Computed values

RPBE run on Pd2Sr3 in R-3, no. 148, (10-11) slab finished: RPBE ΔE_ads(*O) = -1.67 eV, RPBE ΔE_ads(*C) = 3.42 eV, difference in energy of adsorption (C minus O) at the GGA-RPBE level = 5.089 eV
RPBE run on Ir3Th in R-3m, no. 166, (0001) slab finished: RPBE ΔE_ads(*O) = -1.14 eV, RPBE ΔE_ads(*N) = -0.54 eV, difference in energy of adsorption (N minus O) at the GGA-RPBE level = 0.591 eV
RPBE run on MnCoGe in P63mc, (0001) surface finished: RPBE ΔE_ads(*O) = 0.453 eV
RPBE run on Ti4YN5 in R-3m, no. 166, (10-110) slab finished: RPBE ΔE_ads(*O) = -1.135 eV
RPBE run on Ga2Ta5C3 in R-3m, no. 166, (0001) slab, slab: large finished: RPBE ΔE_ads(*O) = -2.263 eV
RPBE run on trigonal Ge4Sb2Te7, (0001) slab finished: RPBE ΔE_ads(*O) = 1.94 eV, RPBE adsorption energy of CO = -0.01 eV, ΔE_O* − ΔE_CO* from RPBE = 1.95 eV
RPBE run on Cu2Ni in P-3m1, no. 164, (0001) slab finished: RPBE ΔE_ads(*O) = 1.06 eV
RPBE run on Pd2Te in Pnma, no. 62, (110) slab, slab: large finished: RPBE ΔE_ads(*O) = 2.02 eV
RPBE run on tetragonal Nb4N3, (100) slab finished: RPBE ΔE_ads(*O) = -1.28 eV
RPBE run on Ga4Mn in Im-3m, no. 229, (110) slab finished: RPBE ΔE_ads(*O) = -0.288 eV
RPBE run on L11 CuPt, (01-12) slab finished: RPBE ΔE_ads(*O) = 1.21 eV
RPBE run on inverse perovskite PbBa3O, (110) slab finished: RPBE ΔE_ads(*O) = -0.91 eV, RPBE ΔE_ads(*C) = 3.83 eV, difference in energy of adsorption (C minus O) at the GGA-RPBE level = 4.74 eV
RPBE run on Ti2Ge in P-62m, no. 189, (11-21) slab finished: RPBE ΔE_ads(*O) = -3.342 eV
RPBE run on In3Pt7 in C2/m, no. 12, (100) slab finished: RPBE ΔE_ads(*O) = 1.60 eV, RPBE adsorption energy of CO = -1.25 eV, ΔE_O* − ΔE_CO* from RPBE = 2.847 eV
RPBE run on SrCaSi in Pnma, (001) surface finished: RPBE ΔE_ads(*O) = -1.27 eV
RPBE run on Al8Fe4Th in I4/mmm, no. 139, (100) slab finished: RPBE ΔE_ads(*O) = -1.76 eV, RPBE ΔE_ads(*N) = -1.50 eV, difference in energy of adsorption (N minus O) at the GGA-RPBE level = 0.268 eV
RPBE run on SnCu3 in Cmcm, no. 63, (010) slab finished: RPBE ΔE_ads(*O) = 1.164 eV, RPBE adsorption energy of OOH = 3.72 eV, ΔE_O* − ΔE_OOH* from RPBE = -2.56 eV
RPBE run on Fe2Al3 in I4/mmm, (001) surface finished: RPBE ΔE_ads(*O) = -0.71 eV, RPBE ΔE_ads(*C) = 2.73 eV, difference in energy of adsorption (C minus O) at the GGA-RPBE level = 3.43 eV
RPBE run on BaPd3Sn in I4mm, (112) surface, slab: large (remark: relaxed again to a volume 8% larger than its try's) finished: RPBE ΔE_ads(*O) = 0.51 eV, RPBE adsorption energy of OH = -0.35 eV, ΔE_O* − ΔE_OH* from RPBE = 0.86 eV
RPBE run on Mn4Dy3CaSi4 in P4mm, no. 99, (100) slab, slab: large finished: RPBE ΔE_ads(*O) = -2.83 eV
RPBE run on AlFe5Mn2 in R-3m, no. 166, (11-20) slab, slab: large finished: RPBE ΔE_ads(*O) = -1.424 eV
RPBE run on Zn4TcZr5 in P4/mmm, no. 123, (001) slab finished: RPBE ΔE_ads(*O) = -2.10 eV, RPBE adsorption energy of CO = -2.73 eV, ΔE_O* − ΔE_CO* from RPBE = 0.64 eV
RPBE run on Nd3Pd5Sn5 in C2/m, (100) surface finished: RPBE ΔE_ads(*O) = -1.13 eV, RPBE adsorption energy of CO = -0.79 eV, ΔE_O* − ΔE_CO* from RPBE = -0.346 eV
RPBE run on CuNbSi in P4/nmm, no. 129, (111) slab finished: RPBE ΔE_ads(*O) = -0.788 eV